crystal & space group & system & functional & highest power factor over relaxation time (300 K) [×10¹⁰ W/(m K² s)] & highest power factor over relaxation time (600 K) [×10¹⁰ W/(m K² s)] & highest power factor over relaxation time (900 K) [×10¹⁰ W/(m K² s)] \\
\hline
Cu2MgSnSe4 & I-42m & holes & HSE06 + SOC & 11 & 36 & 66 \\